Crystal; Symmetry; System; Method; Remark; Result
4H-SiC; P63mc; B–As complex (B_C–As_Si), charge-state-specific ground-state geometry; HSE06; "its two charges lie on unlike sites or axes; not checked against measurements"; "thermodynamic transition level ε(+1/0) relative to the valence band maximum at a hydrostatic volumetric strain of -1.5% 0.165 eV; thermodynamic transition level ε(+1/0) relative to the valence band maximum at a hydrostatic volumetric strain of +1.5% 0.155 eV; thermodynamic transition level ε(+1/0) relative to the valence band maximum under -2% biaxial strain in the (001) plane 0.170 eV; thermodynamic transition level ε(+1/0) relative to the valence band maximum under +2% biaxial strain in the (001) plane 0.007 eV; (+1/0) charge transition level above the VBM at -1% strain under uniaxial stress along [100], most favorable defect orientation 0.167 eV; (+1/0) charge transition level above the VBM at +1% strain under uniaxial stress along [100], most favorable defect orientation 0.154 eV"
Si2N2O; Cmc21; N on O's site next to a vacancy of O, in its lowest form at each charge; HSE06; "the supercell may bias an open shell's anisotropy; not checked against measurements"; "thermodynamic transition level ε(0/-1) relative to the valence band maximum at a hydrostatic volumetric strain of -1.5% 2.089 eV; thermodynamic transition level ε(0/-1) relative to the valence band maximum under -2% biaxial strain in the (001) plane 2.158 eV; (0/-1) charge transition level above the VBM at -1% strain under uniaxial stress along [100] 2.134 eV"
tetragonal rutile SnO2; -; Sb–Ga complex (Sb_Sn–Ga_Sn), charge-state-specific ground-state geometry; HSE06; "the supercell may bias an open shell's anisotropy; not checked against measurements"; "thermodynamic transition level ε(+1/0) relative to the valence band maximum at a hydrostatic volumetric strain of -1.5% 0.350 eV; thermodynamic transition level ε(+1/0) relative to the valence band maximum at a hydrostatic volumetric strain of +1.5% 0.397 eV; thermodynamic transition level ε(+1/0) relative to the valence band maximum under -2% biaxial strain in the (001) plane 0.352 eV; thermodynamic transition level ε(+1/0) relative to the valence band maximum under +2% biaxial strain in the (001) plane 0.404 eV; (+1/0) charge transition level above the VBM at -1% strain under uniaxial stress along [100] 0.374 eV; (+1/0) charge transition level above the VBM at +1% strain under uniaxial stress along [100] 0.378 eV"
hexagonal La2O3; P-3m1; Ge–Ge complex (Ge_La–Ge_La), charge-state-specific ground-state geometry; HSE06; "its two charges lie on unlike sites or axes; not checked against measurements"; "thermodynamic transition level ε(0/-2) relative to the valence band maximum at a hydrostatic volumetric strain of -1.5% 3.702 eV; thermodynamic transition level ε(0/-2) relative to the valence band maximum at a hydrostatic volumetric strain of +1.5% 3.523 eV; thermodynamic transition level ε(0/-2) relative to the valence band maximum under +2% biaxial strain in the (001) plane 3.187 eV; (0/-2) charge transition level above the VBM at -1% strain under uniaxial stress along [100], most favorable defect orientation 3.585 eV; (0/-2) charge transition level above the VBM at +1% strain under uniaxial stress along [100], most favorable defect orientation 3.551 eV"
monoclinic ZrO2; -; N–Ca complex (N_O–Ca_Zr), charge-state-specific ground-state geometry; HSE06; "the supercell may bias an open shell's anisotropy; not checked against measurements"; "thermodynamic transition level ε(+3/+2) relative to the valence band maximum at a hydrostatic volumetric strain of -1.5% 1.115 eV; thermodynamic transition level ε(+3/+2) relative to the valence band maximum at a hydrostatic volumetric strain of +1.5% 1.275 eV; thermodynamic transition level ε(+3/+2) relative to the valence band maximum under -2% biaxial strain in the (001) plane 1.202 eV; thermodynamic transition level ε(+3/+2) relative to the valence band maximum under +2% biaxial strain in the (001) plane 1.289 eV; (+3/+2) charge transition level above the VBM at -1% strain under uniaxial stress along [100] 1.207 eV; (+3/+2) charge transition level above the VBM at +1% strain under uniaxial stress along [100] 1.163 eV"
alpha-quartz SiO2; P3221; Al on Si's site next to S on O's site, in its lowest form at each charge; HSE06; "the supercell may bias an open shell's anisotropy; not checked against measurements"; "thermodynamic transition level ε(0/-1) relative to the valence band maximum at a hydrostatic volumetric strain of -1.5% 2.977 eV; thermodynamic transition level ε(0/-1) relative to the valence band maximum at a hydrostatic volumetric strain of +1.5% 2.927 eV; thermodynamic transition level ε(0/-1) relative to the valence band maximum under -2% biaxial strain in the (001) plane 3.021 eV; thermodynamic transition level ε(0/-1) relative to the valence band maximum under +2% biaxial strain in the (001) plane 2.865 eV; (0/-1) charge transition level above the VBM at -1% strain under uniaxial stress along [100], most favorable defect orientation 2.975 eV; (0/-1) charge transition level above the VBM at +1% strain under uniaxial stress along [100], most favorable defect orientation 2.927 eV"
rutile GeO2; P42/mnm; Al on Ge's site next to Al on Ge's site, in its lowest form at each charge; HSE06; "the pair may not be bound; the supercell may bias an open shell's anisotropy; not checked against measurements"; "thermodynamic transition level ε(-1/-2) relative to the valence band maximum at a hydrostatic volumetric strain of -1.5% 0.878 eV; thermodynamic transition level ε(-1/-2) relative to the valence band maximum at a hydrostatic volumetric strain of +1.5% 0.844 eV; thermodynamic transition level ε(-1/-2) relative to the valence band maximum under -2% biaxial strain in the (001) plane 0.917 eV; thermodynamic transition level ε(-1/-2) relative to the valence band maximum under +2% biaxial strain in the (001) plane 0.810 eV; (-1/-2) charge transition level above the VBM at -1% strain under uniaxial stress along [100] 0.876 eV; (-1/-2) charge transition level above the VBM at +1% strain under uniaxial stress along [100] 0.860 eV"
beta-Ga2O3; -; Ge–C complex (Ge_Ga–C_O), charge-state-specific ground-state geometry; HSE06; "the supercell may bias an open shell's anisotropy; not checked against measurements"; "thermodynamic transition level ε(+1/0) relative to the valence band maximum at a hydrostatic volumetric strain of -1.5% 3.073 eV; thermodynamic transition level ε(+1/0) relative to the valence band maximum at a hydrostatic volumetric strain of +1.5% 3.087 eV; thermodynamic transition level ε(+1/0) relative to the valence band maximum under -2% biaxial strain in the (001) plane 2.835 eV; thermodynamic transition level ε(+1/0) relative to the valence band maximum under +2% biaxial strain in the (001) plane 3.198 eV; (+1/0) charge transition level above the VBM at -1% strain under uniaxial stress along [100] 3.002 eV; (+1/0) charge transition level above the VBM at +1% strain under uniaxial stress along [100] 3.154 eV"
diamond-cubic Ge; Fd-3m; H–vacancy complex (H_i–V_Ge), charge-state-specific ground-state geometry; HSE06; the spin is unsure; "thermodynamic transition level ε(0/-1) relative to the valence band maximum at a hydrostatic volumetric strain of -1.5% 0.177 eV; thermodynamic transition level ε(0/-1) relative to the valence band maximum at a hydrostatic volumetric strain of +1.5% 0.173 eV; charge transition level ε(0/-1) relative to the VBM at -2% biaxial strain in the (001) plane, most favorable defect orientation 0.233 eV; charge transition level ε(0/-1) relative to the VBM at +2% biaxial strain in the (001) plane, most favorable defect orientation 0.057 eV; (0/-1) charge transition level above the VBM at -1% strain under uniaxial stress along [110], most favorable defect orientation 0.194 eV; (0/-1) charge transition level above the VBM at +1% strain under uniaxial stress along [110], most favorable defect orientation 0.142 eV"
wurtzite ZnO; P63mc; Li–Li complex (Li_Zn–Li_Zn), charge-state-specific ground-state geometry; HSE06; not checked against measurements; "thermodynamic transition level ε(0/-1) relative to the valence band maximum at a hydrostatic volumetric strain of -1.5% 0.616 eV; thermodynamic transition level ε(0/-1) relative to the valence band maximum at a hydrostatic volumetric strain of +1.5% 0.766 eV; thermodynamic transition level ε(0/-1) relative to the valence band maximum under -2% biaxial strain in the (001) plane 0.594 eV; thermodynamic transition level ε(0/-1) relative to the valence band maximum under +2% biaxial strain in the (001) plane 0.802 eV; (0/-1) charge transition level above the VBM at -1% strain under uniaxial stress along [100], most favorable defect orientation 0.700 eV; (0/-1) charge transition level above the VBM at +1% strain under uniaxial stress along [100], most favorable defect orientation 0.718 eV"
ferroelectric orthorhombic HfO2; -; Sr–N complex (Sr_Hf–N_O), charge-state-specific ground-state geometry; HSE06; "the supercell may bias an open shell's anisotropy; not checked against measurements"; "thermodynamic transition level ε(0/-1) relative to the valence band maximum at a hydrostatic volumetric strain of -1.5% 2.175 eV; thermodynamic transition level ε(0/-1) relative to the valence band maximum at a hydrostatic volumetric strain of +1.5% 2.280 eV; thermodynamic transition level ε(0/-1) relative to the valence band maximum under -2% biaxial strain in the (001) plane 2.136 eV; thermodynamic transition level ε(0/-1) relative to the valence band maximum under +2% biaxial strain in the (001) plane 2.326 eV; (0/-1) charge transition level above the VBM at -1% strain under uniaxial stress along [100] 2.204 eV; (0/-1) charge transition level above the VBM at +1% strain under uniaxial stress along [100] 2.248 eV"
wurtzite GaN; P63mc; Ca on Ga's site next to Cd on Ga's site, in its lowest form at each charge; HSE06; "the spin is unsure; not checked against measurements"; "thermodynamic transition level ε(0/-1) relative to the valence band maximum at a hydrostatic volumetric strain of -1.5% 0.421 eV; thermodynamic transition level ε(0/-1) relative to the valence band maximum at a hydrostatic volumetric strain of +1.5% 0.431 eV; thermodynamic transition level ε(0/-1) relative to the valence band maximum under -2% biaxial strain in the (001) plane 0.343 eV; thermodynamic transition level ε(0/-1) relative to the valence band maximum under +2% biaxial strain in the (001) plane 0.377 eV; (0/-1) charge transition level above the VBM at -1% strain under uniaxial stress along [100], most favorable defect orientation 0.373 eV; (0/-1) charge transition level above the VBM at +1% strain under uniaxial stress along [100], most favorable defect orientation 0.406 eV"
zinc-blende Si0.5Ge0.5; F-43m; vacancy–Sn complex (V_Si–Sn_Ge), ordered alloy, lowest-energy configuration for each charge state; HSE06; "the spin is unsure; not checked against measurements"; "thermodynamic transition level ε(0/-1) relative to the valence band maximum at a hydrostatic volumetric strain of -1.5% 0.458 eV; thermodynamic transition level ε(0/-1) relative to the valence band maximum at a hydrostatic volumetric strain of +1.5% 0.485 eV; charge transition level ε(0/-1) relative to the VBM at -2% biaxial strain in the (001) plane, most favorable defect orientation 0.244 eV; charge transition level ε(0/-1) relative to the VBM at +2% biaxial strain in the (001) plane, most favorable defect orientation 0.267 eV; (0/-1) charge transition level above the VBM at -1% strain under uniaxial stress along [110], most favorable defect orientation 0.380 eV; (0/-1) charge transition level above the VBM at +1% strain under uniaxial stress along [110], most favorable defect orientation 0.399 eV"
HfSiO4; I41/amd; B on Si's site next to Si on Hf's site, in its lowest form at each charge; HSE06; "the supercell may bias an open shell's anisotropy; not checked against measurements"; "thermodynamic transition level ε(-1/-2) relative to the valence band maximum at a hydrostatic volumetric strain of -1.5% 6.042 eV; thermodynamic transition level ε(-1/-2) relative to the valence band maximum at a hydrostatic volumetric strain of +1.5% 5.533 eV; thermodynamic transition level ε(-1/-2) relative to the valence band maximum under -2% biaxial strain in the (001) plane 6.502 eV; thermodynamic transition level ε(-1/-2) relative to the valence band maximum under +2% biaxial strain in the (001) plane 5.128 eV; (-1/-2) charge transition level above the VBM at -1% strain under uniaxial stress along [100], most favorable defect orientation 5.952 eV; (-1/-2) charge transition level above the VBM at +1% strain under uniaxial stress along [100], most favorable defect orientation 5.650 eV"
C; Fd-3m; Al on C's site next to Ge on C's site, in its lowest form at each charge; HSE06; the pair may not be bound; "thermodynamic transition level ε(+1/0) relative to the valence band maximum at a hydrostatic volumetric strain of -1.5% 2.664 eV; thermodynamic transition level ε(+1/0) relative to the valence band maximum at a hydrostatic volumetric strain of +1.5% 2.498 eV; charge transition level ε(+1/0) relative to the VBM at -2% biaxial strain in the (001) plane, most favorable defect orientation 2.632 eV; charge transition level ε(+1/0) relative to the VBM at +2% biaxial strain in the (001) plane, most favorable defect orientation 2.136 eV; (+1/0) charge transition level above the VBM at -1% strain under uniaxial stress along [110], most favorable defect orientation 2.623 eV; (+1/0) charge transition level above the VBM at +1% strain under uniaxial stress along [110], most favorable defect orientation 2.510 eV"
ZrSiO4; I41/amd; F on O's site next to a vacancy of O, in its lowest form at each charge; HSE06; "its two charges lie on unlike sites or axes; not checked against measurements"; "thermodynamic transition level ε(+1/-1) relative to the valence band maximum at a hydrostatic volumetric strain of -1.5% 5.491 eV; thermodynamic transition level ε(+1/-1) relative to the valence band maximum at a hydrostatic volumetric strain of +1.5% 5.435 eV; thermodynamic transition level ε(+1/-1) relative to the valence band maximum under -2% biaxial strain in the (001) plane 5.503 eV; thermodynamic transition level ε(+1/-1) relative to the valence band maximum under +2% biaxial strain in the (001) plane 5.392 eV; (+1/-1) charge transition level above the VBM at -1% strain under uniaxial stress along [100], most favorable defect orientation 5.483 eV; (+1/-1) charge transition level above the VBM at +1% strain under uniaxial stress along [100], most favorable defect orientation 5.458 eV"
wurtzite BeO; P63mc; vacancy–B complex (V_Be–B_Be), charge-state-specific ground-state geometry; HSE06; not checked against measurements; "thermodynamic transition level ε(0/-1) relative to the valence band maximum at a hydrostatic volumetric strain of -1.5% 1.911 eV; thermodynamic transition level ε(0/-1) relative to the valence band maximum at a hydrostatic volumetric strain of +1.5% 1.870 eV; thermodynamic transition level ε(0/-1) relative to the valence band maximum under -2% biaxial strain in the (001) plane 1.834 eV; thermodynamic transition level ε(0/-1) relative to the valence band maximum under +2% biaxial strain in the (001) plane 1.827 eV; (0/-1) charge transition level above the VBM at -1% strain under uniaxial stress along [100], most favorable defect orientation 1.885 eV; (0/-1) charge transition level above the VBM at +1% strain under uniaxial stress along [100], most favorable defect orientation 1.876 eV"
zinc-blende InP; F-43m; In on P's site, in its lowest form at each charge; HSE06; the spin is unsure; "thermodynamic transition level ε(+1/0) relative to the valence band maximum at a hydrostatic volumetric strain of -1.5% 0.710 eV; thermodynamic transition level ε(+1/0) relative to the valence band maximum at a hydrostatic volumetric strain of +1.5% 0.730 eV; charge transition level ε(+1/0) relative to the VBM at -2% biaxial strain in the (001) plane, most favorable defect orientation 0.516 eV; charge transition level ε(+1/0) relative to the VBM at +2% biaxial strain in the (001) plane, most favorable defect orientation 0.565 eV; (+1/0) charge transition level above the VBM at -1% strain under uniaxial stress along [110], most favorable defect orientation 0.648 eV; (+1/0) charge transition level above the VBM at +1% strain under uniaxial stress along [110], most favorable defect orientation 0.653 eV"
zinc-blende ZnSe; F-43m; vacancy of Se, in its lowest form at each charge; HSE06; not checked against measurements; "thermodynamic transition level ε(+2/0) relative to the valence band maximum at a hydrostatic volumetric strain of -1.5% 1.437 eV; thermodynamic transition level ε(+2/0) relative to the valence band maximum at a hydrostatic volumetric strain of +1.5% 1.716 eV; charge transition level ε(+2/0) relative to the VBM at -2% biaxial strain in the (001) plane, most favorable defect orientation 1.363 eV; charge transition level ε(+2/0) relative to the VBM at +2% biaxial strain in the (001) plane, most favorable defect orientation 1.639 eV; (+2/0) charge transition level above the VBM at -1% strain under uniaxial stress along [110], most favorable defect orientation 1.484 eV; (+2/0) charge transition level above the VBM at +1% strain under uniaxial stress along [110], most favorable defect orientation 1.582 eV"
wurtzite AlN; P63mc; Zr on Al's site next to Zr on Al's site, in its lowest form at each charge; HSE06; "the spin is unsure; its two charges lie on unlike sites or axes; not checked against measurements"; "thermodynamic transition level ε(+1/0) relative to the valence band maximum at a hydrostatic volumetric strain of -1.5% 4.018 eV; thermodynamic transition level ε(+1/0) relative to the valence band maximum at a hydrostatic volumetric strain of +1.5% 4.032 eV; thermodynamic transition level ε(+1/0) relative to the valence band maximum under -2% biaxial strain in the (001) plane 4.514 eV; thermodynamic transition level ε(+1/0) relative to the valence band maximum under +2% biaxial strain in the (001) plane 3.626 eV; (+1/0) charge transition level above the VBM at -1% strain under uniaxial stress along [100], most favorable defect orientation 4.137 eV; (+1/0) charge transition level above the VBM at +1% strain under uniaxial stress along [100], most favorable defect orientation 3.955 eV"